## C14H12Br2HgN2O4 (C2/c)
r2SCAN+rVV10 shifted to the HSE06 gap results
static refractive index n(0): 1.80
optical dielectric constant: 3.23
589 nm refractive index: 1.84
long-wavelength refractive-index anisotropy: 0.255
birefringence value (Δn) at λ = 589 nm: 0.286
Abbe no.: 24

## KNO3 phase IV (Pnma)
r2SCAN shifted to the HSE06 gap results
static refractive index n(0): 1.57
optical dielectric constant: 2.48
589 nm refractive index: 1.59
long-wavelength refractive-index anisotropy: 0.174
birefringence value (Δn) at λ = 589 nm: 0.186
Abbe no.: 44
experimental value: refractive index 1.335 (at 589 nm, lower of two listed indices), size of the birefringence 0.172 (niter, single crystal, at 589 nm)

## FeOBr (Pmmn)
r2SCAN+U+rVV10 shifted to the HSE06 gap results
static refractive index n(0): 2.25
optical dielectric constant: 5.06
589 nm refractive index: 2.44
long-wavelength refractive-index anisotropy: 0.219
birefringence value (Δn) at λ = 589 nm: 0.296
direct absorption edge (α = 1 μm⁻¹): 2.85 eV

## K2NaScO3 (Cmme)
r2SCAN shifted to the HSE06 gap results
static refractive index n(0): 1.67
optical dielectric constant: 2.79
589 nm refractive index: 1.70
long-wavelength refractive-index anisotropy: 0.042
birefringence value (Δn) at λ = 589 nm: 0.047
Abbe no.: 33

## Na6CrP4 (P63mc)
r2SCAN shifted to the HSE06 gap results
static refractive index n(0): 3.07
optical dielectric constant: 9.43
589 nm refractive index: 2.38
long-wavelength refractive-index anisotropy: 0.099
birefringence value (Δn) at λ = 589 nm: 0.304
direct absorption edge (α = 1 μm⁻¹): 1.15 eV

## BaCuIrO6 (C2)
r2SCAN shifted to the HSE06 gap results
static refractive index n(0): 2.63
optical dielectric constant: 6.93
589 nm refractive index: 2.89
long-wavelength refractive-index anisotropy: 0.453
birefringence value (Δn) at λ = 589 nm: 0.594
direct absorption edge (α = 1 μm⁻¹): 1.78 eV

## Fr2NpF6 (P-3m1)
r2SCAN shifted to the HSE06 gap results
static refractive index n(0): 1.54
optical dielectric constant: 2.38
589 nm refractive index: 1.55
long-wavelength refractive-index anisotropy: 0.020
birefringence value (Δn) at λ = 589 nm: 0.021
Abbe no.: 82

## Rb2PdF6 (Fm-3m)
r2SCAN shifted to the HSE06 gap results
static refractive index n(0): 1.58
optical dielectric constant: 2.51
589 nm refractive index: 1.61
Abbe no.: 38
direct absorption edge (α = 1 μm⁻¹): 4.87 eV
computed onset energy in excess of the band gap Eg: 0.25 eV

## CaZn2Sb2 (P-3m1)
r2SCAN+rVV10 shifted to the HSE06 gap results
static refractive index n(0): 3.59
optical dielectric constant: 12.9
589 nm refractive index: 4.42
long-wavelength refractive-index anisotropy: 0.130
birefringence value (Δn) at λ = 589 nm: 0.280
direct absorption edge (α = 1 μm⁻¹): 1.10 eV

## KH2ICl8 (P-1)
r2SCAN+rVV10 shifted to the HSE06 gap results
static refractive index n(0): 2.08
optical dielectric constant: 4.35
589 nm refractive index: 2.30
long-wavelength refractive-index anisotropy: 0.103
birefringence value (Δn) at λ = 589 nm: 0.210
Abbe no.: 4.5

## C15H14N2O2 (P-1)
r2SCAN+rVV10 shifted to the HSE06 gap results
static refractive index n(0): 1.75
optical dielectric constant: 3.08
589 nm refractive index: 1.80
long-wavelength refractive-index anisotropy: 0.266
birefringence value (Δn) at λ = 589 nm: 0.298
Abbe no.: 24

## RbTl3U2S6 (C2/m)
r2SCAN+rVV10 shifted to the HSE06 gap results
static refractive index n(0): 2.45
optical dielectric constant: 5.99
589 nm refractive index: 2.66
long-wavelength refractive-index anisotropy: 0.117
birefringence value (Δn) at λ = 589 nm: 0.140
direct absorption edge (α = 1 μm⁻¹): 2.31 eV

## Ba3(SeO3)2Br2 (C2/c)
r2SCAN shifted to the HSE06 gap results
static refractive index n(0): 1.79
optical dielectric constant: 3.22
589 nm refractive index: 1.82
long-wavelength refractive-index anisotropy: 0.097
birefringence value (Δn) at λ = 589 nm: 0.104
Abbe no.: 40

## GeSiO4 (P3121)
r2SCAN shifted to the HSE06 gap results
static refractive index n(0): 1.59
optical dielectric constant: 2.54
589 nm refractive index: 1.61
long-wavelength refractive-index anisotropy: 0.009
birefringence value (Δn) at λ = 589 nm: 0.010
Abbe no.: 71

## CdVO3 (Pnma)
r2SCAN+U shifted to the HSE06 gap results
static refractive index n(0): 2.04
optical dielectric constant: 4.17
589 nm refractive index: 2.11
long-wavelength refractive-index anisotropy: 0.151
birefringence value (Δn) at λ = 589 nm: 0.163
Abbe no.: 16

## YAgSe2 (Cm)
r2SCAN shifted to the HSE06 gap results
static refractive index n(0): 2.75
optical dielectric constant: 7.57
589 nm refractive index: 3.06
long-wavelength refractive-index anisotropy: 0.144
birefringence value (Δn) at λ = 589 nm: 0.193
direct absorption edge (α = 1 μm⁻¹): 2.51 eV

## MgMn2(PO4)2F2 (P1)
r2SCAN+U shifted to the HSE06 gap results
static refractive index n(0): 1.75
optical dielectric constant: 3.08
589 nm refractive index: 1.80
long-wavelength refractive-index anisotropy: 0.162
birefringence value (Δn) at λ = 589 nm: 0.184
Abbe no.: 18

## YSbS3 (P21/m)
r2SCAN+rVV10 shifted to the HSE06 gap results
static refractive index n(0): 3.00
optical dielectric constant: 9.03
589 nm refractive index: 3.45
long-wavelength refractive-index anisotropy: 0.255
birefringence value (Δn) at λ = 589 nm: 0.454
direct absorption edge (α = 1 μm⁻¹): 1.92 eV

## Bi2GeO5 (Pnma)
r2SCAN shifted to the HSE06 gap + spin-orbit coupling results
static refractive index n(0): 2.21
optical dielectric constant: 4.88
589 nm refractive index: 2.30
long-wavelength refractive-index anisotropy: 0.119
birefringence value (Δn) at λ = 589 nm: 0.143
Abbe no.: 19

## C20H28Cd3N2O20 (P-1)
r2SCAN+rVV10 shifted to the HSE06 gap results
static refractive index n(0): 1.72
optical dielectric constant: 2.96
589 nm refractive index: 1.76
long-wavelength refractive-index anisotropy: 0.275
birefringence value (Δn) at λ = 589 nm: 0.310
Abbe no.: 25

## HoPSeS3 (P-1)
r2SCAN+rVV10 shifted to the HSE06 gap results
static refractive index n(0): 2.36
optical dielectric constant: 5.57
589 nm refractive index: 2.49
long-wavelength refractive-index anisotropy: 0.190
birefringence value (Δn) at λ = 589 nm: 0.216
direct absorption edge (α = 1 μm⁻¹): 2.60 eV

## La2Mo2O7 (Pnnm)
r2SCAN+U shifted to the HSE06 gap results
static refractive index n(0): 2.46
optical dielectric constant: 6.05
589 nm refractive index: 2.62
long-wavelength refractive-index anisotropy: 0.241
birefringence value (Δn) at λ = 589 nm: 0.331
direct absorption edge (α = 1 μm⁻¹): 2.77 eV

## CsRbSiSe3 (C2/m)
r2SCAN+rVV10 shifted to the HSE06 gap results
static refractive index n(0): 2.02
optical dielectric constant: 4.09
589 nm refractive index: 2.10
long-wavelength refractive-index anisotropy: 0.120
birefringence value (Δn) at λ = 589 nm: 0.145
Abbe no.: 17

## Na3Bi2NpSe6 (C2/m)
r2SCAN+rVV10 shifted to the HSE06 gap results
static refractive index n(0): 2.73
optical dielectric constant: 7.46
589 nm refractive index: 2.98
long-wavelength refractive-index anisotropy: 0.166
birefringence value (Δn) at λ = 589 nm: 0.223
direct absorption edge (α = 1 μm⁻¹): 2.61 eV

## Ba2MgGe2O7 (P-421m)
r2SCAN shifted to the HSE06 gap results
static refractive index n(0): 1.71
optical dielectric constant: 2.92
589 nm refractive index: 1.73
long-wavelength refractive-index anisotropy: 0.037
birefringence value (Δn) at λ = 589 nm: 0.039
Abbe no.: 50

## LiCa3FeO6 (R-3c)
r2SCAN+U shifted to the HSE06 gap results
static refractive index n(0): 2.25
optical dielectric constant: 5.06
589 nm refractive index: 2.44
long-wavelength refractive-index anisotropy: 0.001
birefringence value (Δn) at λ = 589 nm: 0.007
Abbe no.: 6.9

## Sm2SnS5 (Pbam)
r2SCAN shifted to the HSE06 gap results
static refractive index n(0): 2.91
optical dielectric constant: 8.46
589 nm refractive index: 3.20
long-wavelength refractive-index anisotropy: 0.065
birefringence value (Δn) at λ = 589 nm: 0.189
direct absorption edge (α = 1 μm⁻¹): 1.08 eV

## Zn5Co19O32 (R3m)
r2SCAN+U shifted to the HSE06 gap results
static refractive index n(0): 2.35
optical dielectric constant: 5.53
589 nm refractive index: 2.47
long-wavelength refractive-index anisotropy: 0.001
birefringence value (Δn) at λ = 589 nm: 0.002
Abbe no.: 14

## KGdMnS3 (Cmcm)
r2SCAN+rVV10 shifted to the HSE06 gap results
static refractive index n(0): 2.20
optical dielectric constant: 4.82
589 nm refractive index: 2.31
long-wavelength refractive-index anisotropy: 0.190
birefringence value (Δn) at λ = 589 nm: 0.251
Abbe no.: 13

## Na2SnGeBr6 (R3)
r2SCAN+rVV10 shifted to the HSE06 gap results
static refractive index n(0): 2.04
optical dielectric constant: 4.14
589 nm refractive index: 2.15
long-wavelength refractive-index anisotropy: 0.005
birefringence value (Δn) at λ = 589 nm: 0.010
Abbe no.: 11

## NaCo2TeO6 (R3)
r2SCAN+U shifted to the HSE06 gap results
static refractive index n(0): 2.06
optical dielectric constant: 4.23
589 nm refractive index: 2.13
long-wavelength refractive-index anisotropy: 0.098
birefringence value (Δn) at λ = 589 nm: 0.116
Abbe no.: 20

## SrCaPb (Pnma)
r2SCAN shifted to the HSE06 gap results
static refractive index n(0): 3.84
optical dielectric constant: 14.8
589 nm refractive index: 3.74
long-wavelength refractive-index anisotropy: 0.075
birefringence value (Δn) at λ = 589 nm: 0.680
direct absorption edge (α = 1 μm⁻¹): 0.91 eV